zinc-blende SiC, beryllium dopant on a silicon site, ground-state configuration in each charge state; DFT-HSE06 (remark: not checked against measurements); CTL (-1/-2) referenced to the valence band edge, cell volume changed hydrostatically by -1.5% 1.221 eV; CTL (-1/-2) referenced to the valence band edge, cell volume changed hydrostatically by +1.5% 1.239 eV; (-1/-2) transition level above the valence band maximum under -2% biaxial (001) in-plane strain, for the lowest-energy orientation 1.151 eV; (-1/-2) transition level above the valence band maximum under +2% biaxial (001) in-plane strain, for the lowest-energy orientation 1.111 eV; Fermi level above EV at which the stable charge state changes between -1 and -2, for the lowest-energy defect orientation at -1% strain under uniaxial stress along [110] 1.167 eV; Fermi level above EV at which the stable charge state changes between -1 and -2, for the lowest-energy defect orientation at +1% strain under uniaxial stress along [110] 1.198 eV
Si, oxygen interstitial next to a carbon interstitial, ground-state configuration in each charge state; DFT-HSE06; CTL (+1/0) referenced to the valence band edge, cell volume changed hydrostatically by -1.5% 0.354 eV; CTL (+1/0) referenced to the valence band edge, cell volume changed hydrostatically by +1.5% 0.377 eV; (+1/0) transition level above the valence band maximum under -2% biaxial (001) in-plane strain, for the lowest-energy orientation 0.201 eV; (+1/0) transition level above the valence band maximum under +2% biaxial (001) in-plane strain, for the lowest-energy orientation 0.187 eV; Fermi level above EV at which the stable charge state changes between +1 and 0, for the lowest-energy defect orientation at -1% strain under uniaxial stress along [110] 0.280 eV; Fermi level above EV at which the stable charge state changes between +1 and 0, for the lowest-energy defect orientation at +1% strain under uniaxial stress along [110] 0.323 eV
m-HfO2, chromium dopant on a hafnium site, ground-state configuration in each charge state; DFT-HSE06 (remark: the supercell may bias an open shell's anisotropy; not checked against measurements); CTL (0/-1) referenced to the valence band edge, cell volume changed hydrostatically by -1.5% 1.523 eV; CTL (0/-1) referenced to the valence band edge, cell volume changed hydrostatically by +1.5% 1.451 eV; Fermi level above EV at which the stable charge state changes between 0 and -1, with -2% biaxial strain in the (001) plane 1.755 eV; Fermi level above EV at which the stable charge state changes between 0 and -1, with +2% biaxial strain in the (001) plane 1.317 eV; Fermi level above EV at which the stable charge state changes between 0 and -1, at -1% strain under uniaxial stress along [100] 1.537 eV; Fermi level above EV at which the stable charge state changes between 0 and -1, at +1% strain under uniaxial stress along [100] 1.421 eV
AlN, hydrogen interstitial next to an aluminum-site vacancy, ground-state configuration in each charge state; DFT-HSE06 (remark: the spin is unsure; not checked against measurements); CTL (0/-1) referenced to the valence band edge, cell volume changed hydrostatically by -1.5% 1.859 eV; CTL (0/-1) referenced to the valence band edge, cell volume changed hydrostatically by +1.5% 1.884 eV; Fermi level above EV at which the stable charge state changes between 0 and -1, with -2% biaxial strain in the (001) plane 2.104 eV; Fermi level above EV at which the stable charge state changes between 0 and -1, with +2% biaxial strain in the (001) plane 1.635 eV; Fermi level above EV at which the stable charge state changes between 0 and -1, for the lowest-energy defect orientation at -1% strain under uniaxial stress along [100] 1.923 eV; Fermi level above EV at which the stable charge state changes between 0 and -1, for the lowest-energy defect orientation at +1% strain under uniaxial stress along [100] 1.823 eV